Simulation summary

r2SCAN meta-GGA predicts that hexagonal PbRhLa (space group P$\bar{6}$2m, hexagonal) has a calculated bandgap of 0.0 eV.

optB86b-vdW gives Si2O3ClF (space group P3) a theoretical density of 1.98 g/cm3 and an E$_{compound}$ − E$_{competing}$ phases of 32 meV atom⁻¹.